Computed values

Compound, Space group, Case, Functional, Remark, Result
CrAlSe3, Cmc21, "neutral Al vacancy, 30-atom cell", r2SCAN+rVV10, doubtful, average outward displacement of the defect's nearest neighbors -0.127 Å; maximum host-atom displacement 0.287 Å
magnesium mercury zinc telluride Mg2HgZnTe4, P-4m2, -, hybrid DFT (HSE06), -, theoretical largest energy gap near the Fermi level 1.817 eV; theoretical E_LUMO − E_HOMO 1.817 eV